First-principles data

[ωB97M(2)//PBE0-D3(BJ)] gas-phase reaction ZnBr2 + H2O → ZnBr(OH) + HBr (remark: not checked against measurements): ΔrH(298 K) = 102.2 kJ/mol
[CCSD(T)//ωB97X-D3(BJ)] vapor-phase conversion of RhCl(PF3)2 and SiH3 into Rh(PF3)2 and SiH3Cl by an abstraction mechanism (remark: the same calculation in ωB97M-V missed its lab check on transition metals' reaction enthalpies): reaction enthalpy ΔHr (298 K) = -84.8 kJ/mol
[r2SCAN-D4//ωB97X-D3(BJ)] abstraction reaction NbI5 + H → NbI4 + HI in the gas phase (remark: the same calculation in ωB97M-V missed its lab check on transition metals' reaction enthalpies): reaction enthalpy ΔHr (298 K) = -156.7 kJ/mol
[CCSD(T)//ωB97X-D3(BJ)] vapor-phase ligand metathesis of SiHCl3 with TiCl4 giving SiCl4 and TiHCl3 (remark: not checked against measurements): reaction enthalpy ΔHr (298 K) = 88.1 kJ/mol
[r2SCAN-D4//PBE0-D3(BJ)] gas-phase reaction MoI4 + H2 → MoHI3 + HI (remark: not checked against measurements): ΔrH(298 K) = 129.8 kJ/mol
[CCSD(T)//ωB97X-D3(BJ)] the gas-phase reaction Si(CH3)3(OCH3) + SiF(OSiH3)3 → SiF(CH3)3 + Si(OCH3)(OSiH3)3, second reactant: a molecular model of a fluoride; surface modeled: silica (remark: not checked against measurements): reaction enthalpy ΔHr (298 K) = -11.4 kJ/mol
[ωB97M-V//ωB97X-D3(BJ)] the gas-phase ligand exchange Ti(N(CH3)2)3Cp + AlH3 → TiH(N(CH3)2)2Cp + AlH2(N(CH3)2) (remark: not checked against measurements): reaction enthalpy ΔHr (298 K) = -29.9 kJ/mol, reaction Gibbs free energy (T = 100 °C, p = 1 bar) = -36.8 kJ/mol, reaction Gibbs free energy (T = 200 °C, p = 1 bar) = -39.3 kJ/mol, reaction Gibbs free energy (T = 300 °C, p = 1 bar) = -41.9 kJ/mol, reaction Gibbs free energy (T = 400 °C, p = 1 bar) = -44.6 kJ/mol
[ωB97M-V//PBE0-D3(BJ)] gas-phase reaction Ru(C6H6)(chd) → Ru(chd) + C6H6, chd: 1,3-cyclohexadiene (remark: not checked against measurements; unsure, as CCSD(T) disagrees): heat of reaction, ΔH, at 298 K = 298.5 kJ/mol
[PW6B95-D3(BJ)//ωB97X-D3(BJ)] gas-phase reaction RuO4 + Si(OH)(NH2)3 → RuO3(OSi(NH2)3)(OH), second reactant: a molecular model of a silanol on nitride; surface modeled: silicon nitride (remark: not checked against measurements; a species has a lower, rearranged form): reaction enthalpy ΔHr (298 K) = 88.1 kJ/mol
[ωB97M(2)//PBE0-D3(BJ)] gas-phase reaction Ti(C5Me5)(OiPr)3 → Ti(C5Me5)(OH)(OiPr)2 + propene (remark: not checked against measurements): ΔrH(298 K) = 78.7 kJ/mol
[r2SCAN-D4//PBE0-D3(BJ)] gas-phase reaction ZnMe(NEt2) → ZnHMe + EtN=CHMe (remark: not checked against measurements): ΔrH(298 K) = 98.5 kJ/mol
[ωB97M(2)//PBE0-D3(BJ)] the gas-phase reaction ZnH(NH2) → Zn + NH3 (remark: not checked against measurements): ΔrH(298 K) = 6.0 kJ/mol
[RPBE//PBE0-D3(BJ)] gas-phase reaction SiH3OCH3 → SiHOCH3 + H2 (remark: not checked against measurements): heat of reaction, ΔH, at 298 K = 155.9 kJ/mol
[ωB97M-V//ωB97X-D3(BJ)] vapor-phase conversion of Al(C2H5)3 and CH3 into Al(CH3CH)(C2H5)2 and CH4 by an abstraction mechanism: reaction enthalpy ΔHr (298 K) = -52.9 kJ/mol, reaction Gibbs free energy (T = 100 °C, p = 1 bar) = -53.3 kJ/mol, reaction Gibbs free energy (T = 200 °C, p = 1 bar) = -53.3 kJ/mol, reaction Gibbs free energy (T = 300 °C, p = 1 bar) = -53.2 kJ/mol, reaction Gibbs free energy (T = 400 °C, p = 1 bar) = -53.1 kJ/mol
[ωB97M-V//PBE0-D3(BJ)] the gas-phase reaction Mo(NEtMe)4 → MoH(NEtMe)3 + MeN=CHMe (remark: not checked against measurements; a ground state's spin is unsure): ΔrH(298 K) = 151.6 kJ/mol, Gibbs free energy of reaction at 298 K and 1 bar = 87 kJ/mol, Gibbs free energy of reaction at 500 K and 1 bar = 41 kJ/mol, Gibbs free energy of reaction at 700 K and 1 bar = -5 kJ/mol
[ωB97M(2)//PBE0-D3(BJ)] gas-phase reaction ZrCl4 + H2S → ZrCl3(SH) + HCl (remark: not checked against measurements): ΔrH(298 K) = 65.0 kJ/mol